First-principles data

hexagonal Sc₂Zn₃Al (P6₃/mmc), neutral Al-on-Sc antisite defect (AlSc), 36-atom simulation cell by r²SCAN+D3(BJ) -> density of states within about 0.4 eV of the Fermi level 0.643 states/eV per atom
tetragonal HfTiGe (P4/nmm), neutral vacancy on the Hf sublattice (VHf), 24-atom simulation cell by r²SCAN-L -> density of states within about 0.4 eV of the Fermi level 0.877 states/eV per atom